the reaction SiH3CH3* → CH3* + SiH3* on Ni-terminated δ-Ni2Si(100) (axes b < a < c) precovered with 7.6 CH3 per nm² (1.05 nm² cell) was studied in harmonic transition-state theory on optB88-vdW//rev-vdW-DF2 (remark: the same calculation in rev-vdW-DF2 missed its lab check on clean surfaces' barriers; the layer rearranges into a higher form than its reference, and a lower one may exist; the search may have missed a lower arrangement of the layer; only an estimate, as no saddle converged), where its log10 of the forward rate constant in s⁻¹ (200 °C) equals -16.1, its log10 of the forward rate constant in s⁻¹ (300 °C) equals -11.6, its log10 of the forward rate constant in s⁻¹ (400 °C) equals -8.4, its log10 of the backward rate constant in s⁻¹ (300 °C, per site at unit coverages) equals 4.8 and its log10 of the reaction probability per collision from the gas (300 °C, if the layer doesn't block it) equals -23.7.

A nitrogen-for-oxygen substitution complexed with a lithium-for-gallium substitution in monoclinic gallium oxide (charge 0, spin 1/2, on the O site with 3 Ga at a mean 1.91 Å and the Ga site with 6 O at a mean 2.00 Å, about C1 symmetry, nucleus: Ga with 5 O at 1.94 to 2.03 Å and 1 N at 2.11 Å, 2.11 Å from the atom with the most spin) was studied in r2SCAN on HSE06 geometries, where its quadrupole coupling eQVzz/h of ⁶⁹Ga equals 12.9 MHz and its net spin on the atom (in its Voronoi cell) equals -0.004 electrons.

Within ωB97X-D3(BJ), the reactant complex of the gas-phase protolysis SiCl(CH3)(OH)2 + H2O → SiCl(OH)3 + CH4 (singlet) is found to have a H-C distance (bond that the reaction forms) of 4.60 Å and a H-C Mayer bond order (bond that the reaction forms) of 0.00.

gaseous NFCl2 (name: dichlorofluoroamine) was studied in G0W0@ωB97X-D3(BJ)//ωB97X-D3(BJ) (remark: not checked against measurements), where its binding energy of occupied level 10 (counted from the highest, with levels of like energy grouped) equals 23.4 eV, its binding energy of occupied level 11 (counted from the highest, with levels of like energy grouped) equals 26.9 eV, its binding energy of occupied level 12 (counted from the highest, with levels of like energy grouped) equals 30.2 eV and its binding energy of occupied level 13 (counted from the highest, with levels of like energy grouped) equals 39.2 eV.

a single Cu atom adsorbed at an A-type, square-microfaceted step of Ag(111) was studied in transition-state theory on r2SCAN+rVV10 (remark: this method missed its lab check on barriers), where its rate per path of descending the step by a hop (25 °C) equals 4400 s⁻¹, its rate per path of descending the step by a hop (100 °C) equals 250000 s⁻¹, its rate per path of descending the step by a hop (250 °C) equals 2.4e+07 s⁻¹ and its rate per path of descending the step by a hop (400 °C) equals 3.1e+08 s⁻¹.

antipolar o-ZrO2 (Pbca) with 3.12% of cation sites occupied by Mg and 6.25% by Nb (stress-free, one quasi-random Zr29Nb2MgO64 cell) was studied in r2SCAN (remark: not checked against measurements), where its energy relative to the polar Pca21 phase equals -8.5 meV per formula unit.

the reaction NiCp2* → Ni(cyclo[CCHCHCHCH])(Cp)* + H* on Ni/Si-terminated NiSi(111) precovered with 5.2 Cl per nm² (1.54 nm² cell) was studied in optB88-vdW//rev-vdW-DF2 (remark: the same calculation in rev-vdW-DF2 missed its lab check on clean surfaces' barriers; the layer rearranges into a higher form than its reference, and a lower one may exist; the search may have missed a lower arrangement of the layer), where its activation barrier from the adsorbed reactant equals 1.11 eV and its energy of the transition state less that on the clean surface, both relative to the gas equals 0.73 eV.

A Zn atom (bonded to 5 O at 1.93 to 2.20 Å) in a-In–Ga–Zn–O with cation ratio In:Ga:Zn = 2:3:1 (defect-free, quenched sample 5) was studied in HSE06 on r2SCAN geometries (remark: such values missed their lab check; a learned potential made the glass), where its quadrupole coupling C_Q of ⁶⁷Zn equals -22.0 MHz.

The etch step (*Ge)3GeH + NF2(g) → (*Ge)3Ge• + NHF2(g) (NF2• taking H) on Ge(111) with a monolayer of H (one on each outermost Ge atom) (1.25 nm² cell) was studied in HSE06-D3(BJ)//r2SCAN+rVV10 (remark: its k-points omit Γ, so the gap may be too wide), where its calculated gap of the thin slab with its surface states (before the step) equals 1.82 eV, its highest occupied level of the slab (before the step, relative to vacuum) equals -4.88 eV, its lowest unoccupied level of the slab (before the step, relative to vacuum) equals -3.06 eV, its calculated gap of the thin slab with its surface states (at the transition state) equals 0.86 eV, its calculated gap of the thin slab with its surface states (after the step, with any gaseous product gone) equals 0.90 eV and its highest occupied level of the slab (after the step, with any gaseous product gone, relative to vacuum) equals -4.88 eV.

Within HSE06, a tin-for-hafnium substitution complexed with a tin-for-hafnium substitution in m-hafnium oxide (charge +1, spin 1/2, about C1 symmetry, nucleus: Sn with 6 O at 2.03 to 2.20 Å, part of the defect, 3.88 Å from the atom with the most spin) is found to have a net spin on the atom (in its Voronoi cell) of -0.001 electrons and a net p spin on the atom (in its PAW sphere) of -0.001 electrons.

Within HSE06 ΔSCF on r2SCAN geometries, an O atom (neighbours Zn at 1.79 Å (which has 3 O), Zn at 1.91 Å (4 O), Zn at 1.91 Å (4 O); 3.02 Å from the defect) at an O vacancy (charge 0; the missing O was bonded to 1 Ga and 2 Zn; nearest metals Ga at 1.5 Å, Zn at 1.5 Å, Zn at 2.2 Å, Zn at 3.2 Å and Zn at 3.6 Å) in amorphous GaZnO_x (Ga/Zn = 1/5) (remark: not checked against measurements; a learned potential made the glass) is found to have a core-level O 1s binding-energy shift (relative to its element's mean in the defect-free film) of -0.54 eV.

Within PBEsol, a single Zr adatom at a B step (with a triangular microfacet) of Zr(0001) is found to have a distance to the nearest Zr atom (at the step's foot) of 2.73 Å and a magnitude of its Hirshfeld spin moment (at the step's foot) of 0.00 μB.

gaseous ReBr4 (name: rhenium tetrabromide) was studied in G0W0@ωB97X-D3(BJ)//ωB97X-D3(BJ) (remark: not checked against measurements), where its binding energy of occupied level 1 (counted from the highest, with levels of like energy grouped) equals 8.4 eV, its binding energy of occupied level 2 (counted from the highest, with levels of like energy grouped) equals 9.0 eV, its binding energy of occupied level 3 (counted from the highest, with levels of like energy grouped) equals 9.2 eV, its binding energy of occupied level 4 (counted from the highest, with levels of like energy grouped) equals 10.5 eV, its binding energy of occupied level 5 (counted from the highest, with levels of like energy grouped) equals 10.8 eV and its binding energy of occupied level 6 (counted from the highest, with levels of like energy grouped) equals 11.0 eV.

Within PBEsol, boron at the Σ11 [1-10](113) symmetrical tilt grain boundary in body-centered cubic tungsten (1.0 solute atoms per nm²) (remark: the same calculation in r2SCAN missed its lab check) is found to have a segregation energy from its most stable site in bulk W (negative if bound) (most stable site) of -4.43 eV.

An O atom (of a hydroxyl; neighbours Ga at 1.90 Å (which has 5 O), Zn at 2.10 Å (4 O), Zn at 2.13 Å (4 O); H at 0.993 Å; 0.99 Å from the defect) at interstitial H (charge +1; as a hydroxyl; nearest metals Ga at 2.3 Å, Zn at 2.4 Å, Zn at 2.5 Å, Zn at 2.5 Å and Ga at 2.9 Å) in amorphous InGaZnO4 of low density (5.53 g/cm³) was studied in r2SCAN ΔSCF (remark: a learned potential made the glass; without the cell's charged background, about 0.2 eV higher per unit of positive charge), where its core-level O 1s binding-energy shift (relative to its element's mean in the defect-free film) equals 1.59 eV.

Within PBEsol ΔSCF on r2SCAN+rVV10 geometries, a C atom (in C2H3O2; bonded to 2 O and C) of reacted acetic acid (split into C2H3O2 (on Al) and H (on O)) on AlN(0001) with 75% OH and 25% H2O on the top-layer Al sites (coverage 1.00 per nm²) (remark: its lab check passed, but had no case like this; the slab has an unscreened polarization field; the surface is metastable, as it has a lower form; the slab's own field lowers the top's lines by roughly 0.55 eV against the substrate's; other products may be lower; less sure, as electrons probably drifted into a level that the hole pulls down) is found to have a core-level C 1s binding energy (from the vacuum level of the adsorbate-free surface, calibrated to one measured line) of 293.79 eV.

Within RPBE, the Σ5 (310)[001] symmetric tilt coincidence-site-lattice boundary in CsCl-type IrAl with W occupying the Ir site (one solute atom per 0.85 nm²) (remark: not checked against measurements) is found to have a segregation energy from a substitutional site in bulk IrAl (negative if bound) (most stable site) of -0.33 eV.

The silicon interstitial in Ge4SeS3 [P-1, triclinic] (an ordered alloy) was studied in HSE06 (remark: a lower state may be missing; a further charge may be stable; this method missed its lab check), where its lowest stable charge equals -2 e.

Within r2SCAN, antipolar Pbca ZrO2 co-doped with 3.12% Y and 3.12% Gd on the cation sublattice and charge-compensated by 1.56% vacancies on the O sublattice (stress-free, one quasi-random Zr30YGdO63 cell) (remark: not checked against measurements) is found to have an energy relative to the polar Pca21 phase of -5.3 meV per formula unit.

Within HSE06 on r2SCAN geometries, a Ga atom (bonded to 4 O at 1.82 to 1.87 Å) (the higher in coupling of 2 such) in a-In–Ga–Zn–O with cation ratio In:Ga:Zn = 1:2:1 (defect-free, quenched sample 7) (remark: such values missed their lab check; a learned potential made the glass) is found to have a quadrupole coupling C_Q of ⁷¹Ga of 11.1 MHz.

Within r2SCAN, P on In's site next to interstitial H in zinc-blende InP [F-43m] (charge +1, C3v symmetry, local vibrational mode: the 3rd highest of 9 found about its light atoms, 2-fold degenerate) (remark: further local modes may be missing) is found to have a harmonic wavenumber of 380 cm-1 and a harmonic wavenumber (64-site cell, one k-point) of 382 cm-1.

the Si–N bond-breaking reaction between HF2⁻ and a cluster mimicking silicon nitride (SiF3-NHSiH3) under aqueous conditions (4 further explicit waters, etchant at 1 mol/L, associative path) was studied in r2SCAN-D4/SMD//B3LYP-D4 (remark: this method missed its lab check; the change with temperature is unreliable; ωB97M-V's Si-N barriers are far below those from measured etch rates), where its log10 of the Eyring rate per bond in s⁻¹ (80 °C, 1 mol/L of etchant) equals 7.9.

The reaction O-Mn(iPr-amd)* + H2S → O-Mn(SH)* + HiPr-amd (co-reactant's ligand exchange; following O-H* + Mn(iPr-amd)2 → O-Mn(iPr-amd)* + HiPr-amd; the grafted Mn is bonded to one O and one OH of the surface; iPr-amd = N,N'-diisopropylacetamidinato) on OH-terminated α-cristobalite SiO2(101), 4.9 single SiOH/nm² (1.63 nm² cell) was studied in transition-state theory on r2SCAN+rVV10 (remark: this method missed its lab check on barriers; a barrierless path may exist; a lower path may exist; the products lie above the transition state), where its log10 of the rate of crossing the barrier in s⁻¹ (from the gas at 1 Torr, per free site, 200 °C) equals 4.6, its log10 of the rate of crossing the barrier in s⁻¹ (from the gas at 1 Torr, per free site, 300 °C) equals 4.2, its log10 of the rate of crossing the barrier in s⁻¹ (from the gas at 1 Torr, per free site, 400 °C) equals 3.9, its log10 of the rate constant of crossing the barrier in s⁻¹ (from the adsorbed state, 100 °C) equals 10.3, its log10 of the rate constant of crossing the barrier in s⁻¹ (from the adsorbed state, 200 °C) equals 10.7 and its log10 of the rate constant of crossing the barrier in s⁻¹ (from the adsorbed state, 300 °C) equals 11.0.

A nitrogen-for-oxygen substitution in zircon (ZrSiO4) (charge +2, spin 1/2, about C1 symmetry, nucleus: N with 1 O at 1.40 Å, 1 Si at 1.83 Å and 1 Zr at 2.21 Å, part of the defect and with the most spin) was studied in DD-PBE0 on HSE06 geometries (remark: a lower, rearranged state exists), where its isotropic ¹⁴N hyperfine coupling a equals 39.0 MHz, its axial ¹⁴N hyperfine coupling b (A∥ = a + 2b) equals 42.5 MHz, its quadrupole coupling eQVzz/h of ¹⁴N equals -6.56 MHz and its net spin on the atom (in its Voronoi cell) equals 0.805 electrons.